DFT results

r2SCAN meta-GGA predicts that a neutral Cd interstitial in Cd5Hg2SeTe6 (Imm2) (28-atom cell, from the pure elements) has an energy of formation of 1.13 eV.
DFT-LDA gives a neutral P-on-Rh antisite in Rh2P (Fm-3m) (24-atom cell, Rh-rich) (remark: doubtful: it includes the strain energy of another functional's geometry) an energy of formation of 4.50 eV.
rSCAN gives Vac$_{\mathrm{Sn}}$[0] (site 1 of 2) in ordered Sn$_{0.75}$Ge$_{0.25}$O$_2$ (Immm) (pure-element reservoirs, 24-atom supercell) (remark: doubtful: it includes the strain energy of another functional's geometry) an energy of formation of 13.03 eV.
LAK predicts that O$_{\mathrm{i}}$[0] in W$_2$B (I4/mcm) (-2% biaxial (001) strain, 24-atom supercell, W-rich conditions) (remark: doubtful: it includes the strain energy of another functional's geometry) has an energy of formation of 1.75 eV.